{"formula": "Cu2 Gd1 Li1 P2", "sg": "P-3m1", "xc": "r2SCAN", "remark": "the magnetic order is undecided", "max. atomic moment [Bohr magnetons]": 7.01, "magnetic polarization J [T]": 0.90, "abs((N_↑ − N_↓)/(N_↑ + N_↓)) at EF [%]": 64, "energy change from FM to the most stable non-FM ordering [meV per magnetic atom]": 2}
{"formula": "S10 Ta4 Ti1", "sg": "R3m", "xc": "r2SCAN", "remark": "the magnetic order is undecided", "max. atomic moment [Bohr magnetons]": 0.31, "magnetic polarization J [T]": 0.10, "abs((N_↑ − N_↓)/(N_↑ + N_↓)) at EF [%]": 48, "energy change from FM to the most stable non-FM ordering [meV per magnetic atom]": 0.0}
{"formula": "Ba1 O6 Te1 V1", "sg": "P-31c", "xc": "r2SCAN+U", "max. atomic moment [Bohr magnetons]": 0.81, "magnetic polarization J [T]": 0.00, "energy change from FM to the most stable non-FM ordering [meV per magnetic atom]": -6}
{"formula": "Bi12 Cu1 In3 O28", "sg": "C2", "xc": "r2SCAN", "remark": "the magnetic order is undecided", "max. atomic moment [Bohr magnetons]": 0.99, "magnetic polarization J [T]": 0.04, "energy change from FM to the most stable non-FM ordering [meV per magnetic atom]": 0.0}
{"formula": "Co6 Fe5 Ge1", "sg": "Immm", "xc": "r2SCAN", "max. atomic moment [Bohr magnetons]": 3.14, "magnetic polarization J [T]": 2.14, "abs((N_↑ − N_↓)/(N_↑ + N_↓)) at EF [%]": 4, "energy change from FM to the most stable non-FM ordering [meV per magnetic atom]": 161}
{"formula": "Br1 O1 V1", "sg": "Pmmn", "xc": "r2SCAN+U+rVV10", "max. atomic moment [Bohr magnetons]": 1.52, "magnetic polarization J [T]": 0.00, "energy change from FM to the most stable non-FM ordering [meV per magnetic atom]": -9}
{"formula": "Ca1 Ir2 Si1", "sg": "I41/amd", "xc": "r2SCAN", "remark": "the magnetic order is undecided", "max. atomic moment [Bohr magnetons]": 0.22, "magnetic polarization J [T]": 0.02, "abs((N_↑ − N_↓)/(N_↑ + N_↓)) at EF [%]": 6, "energy change from FM to the most stable non-FM ordering [meV per magnetic atom]": -1}
{"formula": "Al2 Ce1 Zn2", "sg": "I4/mmm", "xc": "r2SCAN", "remark": "the magnetic order is undecided", "max. atomic moment [Bohr magnetons]": 0.95, "magnetic polarization J [T]": 0.00, "abs((N_↑ − N_↓)/(N_↑ + N_↓)) at EF [%]": 0.00, "energy change from FM to the most stable non-FM ordering [meV per magnetic atom]": -3}